Calculated properties

compound; space group; system; method; result
GeSi7C2; Imm2; +2.25% shear strain between [010] and [001]; HSE; "DOS within ~0.2 eV of EF 0.043 states/eV per atom; total energy per atom referenced to zero strain 2.758 meV atom⁻¹; shear stress τ 2.506 GPa"
rhombohedral Ag₆Pd; R-3; -; GGA-PBEsol; "DOS within ~0.2 eV of EF 0.289 states/eV per atom; modulus of rigidity (Hill average) 38.79 GPa; Hill-averaged Young's modulus 105.8 GPa; C11 196.6 GPa; C12 105.3 GPa; C13 88.78 GPa"
tetragonal HfMnIr₂Co₂Al₂; P-4m2; -; r²SCAN; "DOS within ~0.2 eV of EF 0.168 states/eV per atom; spin polarisation near the Fermi level 81.41 %; largest single-site spin moment (m_max) 3.351 μB"
tetragonal AgCu₅P; P4/mmm; +2.4% isotropic strain within the (100) plane; vdW-DF2; "DOS within ~0.2 eV of EF 0.370 states/eV per atom; total energy per atom referenced to zero strain 4.070 meV atom⁻¹; mean in-plane stress σ∥ (positive = tensile) 1.827 GPa"